Task: estimate the r2SCAN with semicore states result for an In atom (bonded to 5 O at 2.12 to 2.16 Å) (the higher in coupling of 2 such) in amorphous In-Ga-Zn oxide (In:Ga:Zn = 4:2:3) (defect-free, quenched sample 6) (remark: such values missed their lab check, which had only other elements; a learned potential made the glass).
Answer: indium-115 quadrupolar coupling C_Q 287 MHz

Task: estimate the r²SCAN result for an In atom (bonded to 4 O; to 5 O without the defect; 3.88 Å from the defect) at an O vacancy (charge +2; the missing O was bonded to 1 In and 2 Ga; nearest metals Ga at 1.9 Å, Ga at 2.0 Å, In at 2.6 Å, In at 3.0 Å and Zn at 3.5 Å) in reduced-density amorphous InGaZnO₄ (ρ = 5.24 g cm⁻³) (remark: such values missed their lab check, which had only other elements; a learned potential made the glass).
Answer: indium-115 quadrupolar coupling C_Q -375 MHz and quadrupolar asymmetry 0.87